Calculated properties

According to r2SCAN with half a core hole, an O atom (of a hydroxyl; neighbours In at 2.12 Å (which has 6 O), In at 2.12 Å (5 O), In at 2.38 Å (6 O); H at 0.978 Å; 0.98 Å from the defect) at interstitial H (charge +1; as a hydroxyl; nearest metals In at 2.3 Å, In at 2.6 Å, Zn at 2.6 Å, In at 2.6 Å and In at 2.8 Å) in amorphous 4:1:1 indium-gallium-zinc oxide (remark: such values missed their lab check; a learned potential made the glass) has a shift of the onset of the O K-edge absorption (relative to the same atom without the defect) of 2.50 eV and a shift of the centroid of the O K-edge absorption (relative to the same atom without the defect) of 1.61 eV.
At the LAK with a full core hole on r2SCAN geometries level, an O atom (of a hydroxyl; neighbours In at 2.12 Å (which has 6 O), In at 2.31 Å (6 O); H at 0.967 Å; 0.97 Å from the defect) at interstitial H (charge +1; as a hydroxyl; nearest metals In at 2.7 Å, Ga at 2.9 Å, In at 2.9 Å, Ga at 3.2 Å and Ga at 3.3 Å) in amorphous 1:2:1 indium-gallium-zinc oxide (remark: such values missed their lab check; a learned potential made the glass; includes a lasting rearrangement of the glass) shows a shift of the onset of the O K-edge absorption (relative to the same atom without the defect) of 1.79 eV and a shift of the centroid of the O K-edge absorption (relative to the same atom without the defect) of 0.36 eV.
According to r2SCAN with a full core hole, an O atom (neighbours Ga at 1.89 Å (which has 5 O), In at 2.03 Å (4 O), In at 2.17 Å (5 O); 2.61 Å from the defect) at an O vacancy (charge +2; the missing O was bonded to 4 In; nearest metals In at 2.4 Å, Ga at 2.4 Å, In at 2.6 Å, In at 2.7 Å and In at 2.7 Å) in amorphous 3:1:1 indium-gallium-zinc oxide (remark: such values missed their lab check; a learned potential made the glass; the structure isn't a minimum in HSE06) has a shift of the onset of the O K-edge absorption (relative to the same atom without the defect) of -0.15 eV and a shift of the centroid of the O K-edge absorption (relative to the same atom without the defect) of -0.14 eV.
At the LAK with a full core hole on r2SCAN geometries level, an O atom (neighbours Ga at 1.89 Å (which has 4 O), Ga at 1.90 Å (3 O), Zn at 2.05 Å (4 O), Zn at 2.37 Å (4 O); 2.36 Å from the defect) at an O vacancy (charge 0; the missing O was bonded to 1 In, 1 Ga and 2 Zn; nearest metals Ga at 1.7 Å, In at 1.9 Å, Zn at 2.4 Å, Zn at 2.9 Å and Zn at 2.9 Å) in amorphous 3:1:2 indium-gallium-zinc oxide (remark: such values missed their lab check; a learned potential made the glass; includes a lasting rearrangement of the glass) shows a shift of the onset of the O K-edge absorption (relative to the same atom without the defect) of 0.02 eV and a shift of the centroid of the O K-edge absorption (relative to the same atom without the defect) of -0.30 eV.
According to r2SCAN with half a core hole, an O atom (neighbours Ga at 1.86 Å (which has 4 O), Zn at 1.97 Å (3 O), In at 2.06 Å (5 O); 2.23 Å from the defect) at an O vacancy (charge 0; the missing O was bonded to 2 Ga and 1 Zn; nearest metals In at 2.1 Å, Zn at 2.1 Å, Ga at 2.2 Å, Ga at 2.9 Å and In at 3.2 Å) in InGaZnO4 in the amorphous state (remark: such values missed their lab check; a learned potential made the glass) has a shift of the onset of the O K-edge absorption (relative to the same atom without the defect) of 0.19 eV and a shift of the centroid of the O K-edge absorption (relative to the same atom without the defect) of -0.25 eV.
According to LAK with a full core hole on r2SCAN geometries, an O atom (neighbours Ga at 1.86 Å (which has 4 O), Zn at 2.09 Å (3 O), In at 2.12 Å (6 O), Zn at 2.13 Å (4 O); 3.5 Å from the defect) at an O vacancy (charge 0; the missing O was bonded to 3 In and 1 Zn; nearest metals In at 1.8 Å, Zn at 1.8 Å, In at 2.2 Å, In at 2.9 Å and Zn at 3.7 Å) in amorphous 1:1:2 indium-gallium-zinc oxide (remark: such values missed their lab check; a learned potential made the glass) has a shift of the onset of the O K-edge absorption (relative to the same atom without the defect) of 0.16 eV and a shift of the centroid of the O K-edge absorption (relative to the same atom without the defect) of 0.05 eV.
At the r2SCAN with a full core hole level, an O atom (neighbours Ga at 1.87 Å (which has 4 O), Ga at 1.91 Å (4 O), Ga at 1.93 Å (5 O); 2.3 Å from the defect) at an O vacancy (charge +2; the missing O was bonded to 3 Ga; nearest metals Ga at 2.0 Å, Ga at 2.1 Å, Ga at 2.7 Å, Ga at 3.0 Å and Ga at 3.0 Å) in Ga2O3 in the amorphous state (remark: such values missed their lab check; a learned potential made the glass) shows a shift of the onset of the O K-edge absorption (relative to the same atom without the defect) of 0.50 eV and a shift of the centroid of the O K-edge absorption (relative to the same atom without the defect) of 0.13 eV.
At the r2SCAN with a full core hole level, an O atom (neighbours In at 2.04 Å (which has 5 O), In at 2.12 Å (6 O), In at 2.13 Å (5 O); 2.6 Å from the defect) at an O vacancy (charge +2; the missing O was bonded to 4 In; nearest metals In at 2.3 Å, In at 2.5 Å, In at 2.5 Å, In at 2.6 Å and In at 3.1 Å) in In2O3 in the amorphous state (remark: such values missed their lab check; a learned potential made the glass) shows a shift of the onset of the O K-edge absorption (relative to the same atom without the defect) of -0.37 eV and a shift of the centroid of the O K-edge absorption (relative to the same atom without the defect) of -0.19 eV.
At the LAK with a full core hole on r2SCAN geometries level, an O atom (neighbours Zn at 1.91 Å (which has 3 O), Zn at 2.00 Å (4 O), Zn at 2.01 Å (4 O), In at 2.14 Å (5 O); 3.08 Å from the defect) at an O vacancy (charge +2; the missing O was bonded to 2 In and 2 Zn; nearest metals In at 2.2 Å, Zn at 2.5 Å, Zn at 2.5 Å, In at 2.7 Å and In at 3.2 Å) in amorphous In-Zn-O with In:Zn = 1:3 (remark: such values missed their lab check; a learned potential made the glass) shows a shift of the onset of the O K-edge absorption (relative to the same atom without the defect) of 0.17 eV and a shift of the centroid of the O K-edge absorption (relative to the same atom without the defect) of 0.08 eV.
At the r2SCAN with a full core hole level, an O atom (neighbours Ga at 1.93 Å (which has 4 O), Zn at 2.00 Å (4 O), Zn at 2.00 Å (4 O), In at 2.51 Å (5 O); 2.87 Å from the defect) at an O vacancy (charge +2; the missing O was bonded to 1 In and 2 Zn; nearest metals In at 2.3 Å, Zn at 2.6 Å, Zn at 2.9 Å, Zn at 2.9 Å and Zn at 3.1 Å) in amorphous 1:3:6 indium-gallium-zinc oxide (remark: such values missed their lab check; a learned potential made the glass) shows a shift of the onset of the O K-edge absorption (relative to the same atom without the defect) of -0.59 eV and a shift of the centroid of the O K-edge absorption (relative to the same atom without the defect) of -0.12 eV.
According to r2SCAN with a full core hole, an O atom (neighbours Ga at 2.03 Å (which has 5 O), In at 2.03 Å (4 O), In at 2.14 Å (5 O), In at 2.39 Å (7 O); 2.75 Å from the defect) at an O vacancy (charge +2; the missing O was bonded to 3 In and 1 Zn; nearest metals In at 2.4 Å, Zn at 2.5 Å, In at 2.6 Å, In at 2.6 Å and In at 3.4 Å) in amorphous 2:1:1 indium-gallium-zinc oxide (remark: such values missed their lab check; a learned potential made the glass) has a shift of the onset of the O K-edge absorption (relative to the same atom without the defect) of -0.10 eV and a shift of the centroid of the O K-edge absorption (relative to the same atom without the defect) of -0.16 eV.
At the r2SCAN with half a core hole level, an O atom (neighbours In at 2.07 Å (which has 5 O), In at 2.12 Å (6 O), In at 2.23 Å (5 O), In at 2.28 Å (5 O); 2.43 Å from the defect) at an O vacancy (charge +2; the missing O was bonded to 3 In; nearest metals In at 2.1 Å, In at 2.4 Å, In at 2.5 Å, Ga at 3.1 Å and Zn at 3.5 Å) in amorphous 5:1:3 indium-gallium-zinc oxide (remark: such values missed their lab check; a learned potential made the glass) shows a shift of the onset of the O K-edge absorption (relative to the same atom without the defect) of -0.10 eV and a shift of the centroid of the O K-edge absorption (relative to the same atom without the defect) of 0.42 eV.
At the LAK with a full core hole on r2SCAN geometries level, the O atom (of those within 4 Å) whose 1s level changes most at an O vacancy (charge 0) in amorphous In-Ga-Zn oxide (In:Ga:Zn = 2:1:2) (remark: such values missed their lab check; a learned potential made the glass; some sites may ionize in a larger cell) shows a shift of the onset of the O K-edge absorption (relative to the same atom without the defect, mean over 16 sites) of -0.28 eV, a shift of the onset of the O K-edge absorption (relative to the same atom without the defect, lowest of 16 sites) of -1.32 eV, a shift of the onset of the O K-edge absorption (relative to the same atom without the defect, highest of 16 sites) of 0.36 eV, a scatter (1σ) of the shift of the onset of the O K-edge absorption (over 16 sites) of 0.36 eV, a shift of the onset of the O K-edge absorption (relative to the same atom without the defect, mean over the 4 sites where it's bonded to 2 Ga and 1 Zn) of -0.27 eV and a shift of the onset of the O K-edge absorption (relative to the same atom without the defect, mean over the 4 sites where it's bonded to 2 In and 2 Zn) of 0.01 eV.
According to r2SCAN with half a core hole, an O atom (neighbours Ga at 1.83 Å (which has 4 O), Ga at 1.87 Å (4 O), In at 2.27 Å (6 O); 2.13 Å from the defect) at an O vacancy (charge +2; the missing O was bonded to 1 In and 2 Ga; nearest metals Ga at 2.0 Å, Ga at 2.1 Å, In at 2.2 Å, Ga at 3.2 Å and In at 3.2 Å) in amorphous In-Ga-O with In:Ga = 3:1 (remark: such values missed their lab check; a learned potential made the glass) has a shift of the onset of the O K-edge absorption (relative to the same atom without the defect) of 0.21 eV and a shift of the centroid of the O K-edge absorption (relative to the same atom without the defect) of 0.14 eV.
According to r2SCAN with a full core hole, an O atom (neighbours Ga at 1.97 Å (which has 5 O), Zn at 2.06 Å (5 O), In at 2.11 Å (5 O), In at 2.24 Å (6 O); 2.59 Å from the defect) at an O vacancy (charge 0; the missing O was bonded to 3 In and 1 Zn; nearest metals In at 1.5 Å, Zn at 1.8 Å, In at 2.3 Å, In at 2.9 Å and Zn at 3.3 Å) in amorphous 5:1:6 indium-gallium-zinc oxide (remark: such values missed their lab check; a learned potential made the glass) has a shift of the onset of the O K-edge absorption (relative to the same atom without the defect) of -0.50 eV and a shift of the centroid of the O K-edge absorption (relative to the same atom without the defect) of -0.16 eV.
At the r2SCAN with a full core hole level, an O atom (of a hydroxyl; neighbours Zn at 2.00 Å (which has 4 O), In at 2.18 Å (6 O); H at 0.976 Å; 0.98 Å from the defect) at interstitial H (charge +1; as a hydroxyl; nearest metals Zn at 2.4 Å, Zn at 2.4 Å, In at 2.7 Å, In at 3.4 Å and Ga at 3.5 Å) in amorphous 2:2:1 indium-gallium-zinc oxide (remark: such values missed their lab check; a learned potential made the glass) shows a shift of the onset of the O K-edge absorption (relative to the same atom without the defect) of 1.85 eV and a shift of the centroid of the O K-edge absorption (relative to the same atom without the defect) of 0.62 eV.